r2SCAN run on HfTi₂N₃ (#139), point defect Ti_{Hf}×, 30-atom host supercell finished: mean outward shift of the defect site's first shell of neighbours = -0.024 Å, largest shift of a host atom = 0.037 Å
PBEsol run on TaSbV₂O₁₀ (#75), point defect Vac_{O}× (site 3 of 4), 28-atom host supercell finished: mean outward shift of the defect site's first shell of neighbours = 0.132 Å, largest shift of a host atom = 0.589 Å
PBEsol run on ordered Mg₀.₃₇₅Cd₀.₂₅Zn₀.₃₇₅Se (#35), point defect Mg_{Cd}× (site 1 of 2), 32-atom host supercell finished: mean outward shift of the defect site's first shell of neighbours = -0.056 Å, largest shift of a host atom = 0.067 Å
r2SCAN run on ordered Zn₀.₂₅Cd₀.₇₅S (#8), point defect S_{Cd}× (site 2 of 3), 32-atom host supercell finished: mean outward shift of the defect site's first shell of neighbours = 0.187 Å, largest shift of a host atom = 1.585 Å
PBEsol run on ScPdSb (#44), point defect V_{Sb}×, (110) biaxial strain ε = +0.75% (indexed on the ordered crystal's axes), 24 atoms per cell finished: mean outward shift of the defect site's first shell of neighbours = 0.065 Å, largest shift of a host atom = 0.080 Å
PBEsol run on hcp Ti, point defect V_{Ti}×, 36-atom host supercell finished: mean outward shift of the defect site's first shell of neighbours = -0.018 Å, largest shift of a host atom = 0.046 Å
PBE run on Ge₅Si (#146), point defect Si_{Ge}× (site 5 of 6), 24-atom host supercell finished: mean outward shift of the defect site's first shell of neighbours = -0.045 Å, largest shift of a host atom = 0.049 Å
r2SCAN run on chalcopyrite BeSiN₂, point defect V_{Si}×, 32-atom host supercell finished: mean outward shift of the defect site's first shell of neighbours = 0.626 Å, largest shift of a host atom = 0.653 Å
PBE run on Sc₂InN₃ (#12), point defect V_{In}×, 24-atom host supercell finished: mean outward shift of the defect site's first shell of neighbours = 0.095 Å, largest shift of a host atom = 0.111 Å
PBEsol run on Ge3STe2 (Cm), neutral Te vacancy (site 2 of 2), 24-atom cell finished: mean outward shift of the defect site's first shell of neighbours = -0.308 Å, largest shift of a host atom = 0.792 Å
r2SCAN run on ordered Sn₀.₂₅Ge₀.₇₅ (#156), point defect V_{Ge}× (site 5 of 6), 32-atom host supercell (remark: doubtful: a label or description may not fit the structure that was computed) finished: mean outward shift of the defect site's first shell of neighbours = -0.590 Å, largest shift of a host atom = 2.084 Å
PBE run on Al2AsSb (R3m), neutral Al vacancy (next to 1 As and 3 Sb), 28-atom cell finished: mean outward shift of the defect site's first shell of neighbours = -0.333 Å, largest shift of a host atom = 0.420 Å
PBEsol run on ordered Hf₀.₇₅Zr₀.₂₅O₂ (#25), point defect V_{Hf}× (site 2 of 2), 24-atom host supercell finished: mean outward shift of the defect site's first shell of neighbours = 0.139 Å, largest shift of a host atom = 0.180 Å
PBE run on Li₂IrReO₆ (#148), point defect V_{Re}×, 40-atom host supercell finished: mean outward shift of the defect site's first shell of neighbours = 0.184 Å, largest shift of a host atom = 0.846 Å
PBE+D3(BJ) run on ordered W₀.₇₅Mo₀.₂₅Se₂ (#25), point defect V_{W}× (site 2 of 3), 24-atom host supercell finished: mean outward shift of the defect site's first shell of neighbours = -0.038 Å, largest shift of a host atom = 0.052 Å
PBEsol run on ordered Cs₀.₂₅Rb₀.₇₅H (#221), point defect Cs_{Rb}×, 32-atom host supercell finished: mean outward shift of the defect site's first shell of neighbours = 0.079 Å, largest shift of a host atom = 0.080 Å